Calculated properties

DFT (PBEsol) run on CoTiAl2 [R3m], lattice fixed to that of CoCuAl2 finished: mean distance to the nearest neighbour = 2.485 Å, mean distance from the Ti site to its 12 nearest neighbours = 2.640 Å
GFN1-xTB (tight binding) run on AlB3P4 [P-43m], +1.5% axial strain along [111] at fixed cross-section finished: energy relative to the unstrained cell = 2.366 meV/atom, uniaxial stress, positive in tension = 3.480 GPa